Computed values

Formula, Symmetry, Case, experiment, Functional, Remark, Result
Al₂NiLi, "Fm3̄m, No. 225", external pressure of 2 GPa, -, LDA, -, DOS near EF (about ±0.2 eV) 0.240 states/eV per atom; mean carrier speed at the Fermi energy 9.418 10⁵ m/s
LiFeC2O6, R32, "+1.5% uniaxial strain along [0001], other dimensions held", -, PET-OMat-S (machine-learned potential), -, "strain energy 0.830 meV/atom; uniaxial stress (+ tensile, − compressive) 1.697 GPa"
W4Ni2B, Fd-3m, -, -, PBE, -, unit-cell parameter a 11.40 Å
Ni₃CoSi₄, "Pm, No. 6", +4.5% biaxial (010) strain at constant perpendicular cell length, -, PBEsol, -, "DOS near EF (about ±0.2 eV) 0.323 states/eV per atom; strain energy 53.78 meV/atom; average in-plane normal stress (+ tensile, − compressive) 14.72 GPa"
InGaO3, Cm, "-3.6% uniaxial strain along [010], other dimensions held", "unstrained InGaO3 (β-Ga2O3 type, C2/m): band gap 3.3 eV (approximate)", PBE+D3, -, calculated band gap Eg 1.2 eV
2H-CdI₂, -, -, "formation enthalpy -48 kcal/mol (CdI2 type, 298 K)", PBE+D3, -, formation energy from the elements -1.0 eV/atom
Sn₃Mg₂S₄Se, "Imm2, No. 44", in the unit cell of Mg₂Pb₃S₄Se, -, rev-vdW-DF2, -, calculated band gap Eg 0.3 eV
SnSi₂Ge₃, "P3m1, No. 156", under biaxial strain of -2.4% in the (112̄0) plane, -, HSE06, "doubtful: the k-points may have missed a band edge, or a crossing of bands", calculated minimum direct band gap 0.323 eV